Calculated properties

Task: estimate the r2SCAN result for a (11-20)-oriented surface of Sr6ScGaB6O18 in R-3, No. 148 (remark: about 2.2 eV more on a face of like energy).
Answer: electron affinity (semilocal DFT) -1.04 eV and semi-local DFT ionization potential (IP) 4.31 eV

Task: estimate the r²SCAN+rVV10 result for a (0001)-oriented surface of AlAsO3 in R-3, No. 148.
Answer: electron affinity (semilocal DFT) 1.83 eV and semi-local DFT ionization potential (IP) 6.06 eV

Task: estimate the r²SCAN+rVV10 result for the (110) surface of SrSmAlO4 in I4mm (remark: 4f levels left out).
Answer: electron affinity (semilocal DFT) 2.43 eV and semi-local DFT ionization potential (IP) 6.31 eV

Q: What does r²SCAN+rVV10 give for a (100)-oriented surface of NaTiO5As in P21/c, No. 14?
A: The electron affinity (semilocal DFT) is 4.52 eV and the semi-local DFT ionization potential (IP) is 8.04 eV.

Task: estimate the r²SCAN+rVV10 result for a (001)-oriented surface of Bi4Se3S3 in Pmc21, No. 26.
Answer: electron affinity (semilocal DFT) 4.23 eV and semi-local DFT ionization potential (IP) 5.63 eV

Task: estimate the r2SCAN result for a (001)-oriented surface of barium indium oxide (Ba3In2O6) in I4/mmm, No. 139.
Answer: electron affinity (semilocal DFT) 3.03 eV and semi-local DFT ionization potential (IP) 4.43 eV

Task: estimate the r²SCAN+rVV10 result for a (001)-oriented surface of sodium magnesium antimonide (NaMgSb) in P4/nmm, No. 129.
Answer: electron affinity (semilocal DFT) 1.76 eV and semi-local DFT ionization potential (IP) 3.21 eV

Q: What does r²SCAN+rVV10 give for a (001)-oriented surface of MgCa2Si2O7 in P-421m, No. 113?
A: The electron affinity (semilocal DFT) is -1.05 eV and the semi-local DFT ionization potential (IP) is 4.13 eV.

Task: estimate the r²SCAN+rVV10 result for a (001)-oriented surface of Ca2GeO4 in Imma, No. 74 (remark: about 1.3 eV less on a face of like energy).
Answer: electron affinity (semilocal DFT) 2.46 eV and semi-local DFT ionization potential (IP) 6.26 eV

Task: estimate the r2SCAN result for a (100)-oriented surface of orthorhombic InLaO3 (remark: about 0.4 eV less on a face of like energy).
Answer: electron affinity (semilocal DFT) 2.60 eV and semi-local DFT ionization potential (IP) 6.09 eV

Task: estimate the r²SCAN+rVV10 result for the (001) surface of wadsleyite (Mg2SiO4) in Imma (remark: about 0.3 eV less on a face of like energy).
Answer: electron affinity (semilocal DFT) 1.76 eV and semi-local DFT ionization potential (IP) 7.34 eV

Task: estimate the r²SCAN+rVV10 result for a (110)-oriented surface of SnBe2GeP4 in I-4, No. 82 (remark: about 0.6 eV less on a face of like energy).
Answer: electron affinity (semilocal DFT) 4.34 eV and semi-local DFT ionization potential (IP) 5.46 eV

Task: estimate the r²SCAN+rVV10 result for a (001)-oriented surface of Hf2Se3S3 in Pm, No. 6 (remark: from the mean of two unlike faces).
Answer: electron affinity (semilocal DFT) 4.63 eV and semi-local DFT ionization potential (IP) 5.50 eV

Q: What does r²SCAN+rVV10 give for a (100)-oriented surface of alpha-Nd2S3 (remark: 4f levels left out)?
A: The electron affinity (semilocal DFT) is 5.29 eV and the semi-local DFT ionization potential (IP) is 6.21 eV.

Q: What does r²SCAN+rVV10 give for a (001)-oriented surface of stannite CdCu2SiTe4?
A: The electron affinity (semilocal DFT) is 3.86 eV and the semi-local DFT ionization potential (IP) is 4.60 eV.

Q: What does r²SCAN+rVV10 give for a (110)-oriented surface of inverse trirutile WCr2O6?
A: The electron affinity (semilocal DFT) is 5.55 eV and the semi-local DFT ionization potential (IP) is 6.72 eV.

Task: estimate the r²SCAN+rVV10 result for a (110)-oriented surface of Sr(C3HO4N4)2·4H2O in C2/c, No. 15 (remark: about 0.8 eV more on a face of like energy).
Answer: electron affinity (semilocal DFT) 4.80 eV and semi-local DFT ionization potential (IP) 7.03 eV

Q: What does r²SCAN+rVV10 give for a (121)-oriented surface of orthorhombic InSmO3 (remark: about 0.6 eV less on a face of like energy; 4f levels left out)?
A: The electron affinity (semilocal DFT) is 3.32 eV and the semi-local DFT ionization potential (IP) is 6.75 eV.

Q: What does r2SCAN give for the (001) surface of Sn3WO6 in C2/c?
A: The electron affinity (semilocal DFT) is 3.89 eV and the semi-local DFT ionization potential (IP) is 6.23 eV.

Q: What does r²SCAN+rVV10 give for a (001)-oriented surface of scheelite-type LaAsO4?
A: The electron affinity (semilocal DFT) is 2.50 eV and the semi-local DFT ionization potential (IP) is 7.46 eV.

Q: What does r²SCAN+rVV10 give for the (0001) surface of GaAlO3 in R32 (remark: from the mean of two faces 0.3 eV apart)?
A: The electron affinity (semilocal DFT) is 1.84 eV and the semi-local DFT ionization potential (IP) is 6.83 eV.

Task: estimate the r²SCAN+rVV10 result for a (010)-oriented surface of Cs-Pd-Bi compound Cs2PdBi2 in Cmcm, No. 63 (remark: about 0.3 eV more on a face of like energy).
Answer: electron affinity (semilocal DFT) 1.76 eV and semi-local DFT ionization potential (IP) 2.55 eV

Q: What does r²SCAN+rVV10 give for a (0001)-oriented surface of Ge2As2Te5 in P-3m1, No. 164?
A: The electron affinity (semilocal DFT) is 4.36 eV and the semi-local DFT ionization potential (IP) is 4.58 eV.

Task: estimate the r²SCAN+rVV10 result for a (110)-oriented surface of chalcopyrite BeSiAs2.
Answer: electron affinity (semilocal DFT) 4.09 eV and semi-local DFT ionization potential (IP) 5.37 eV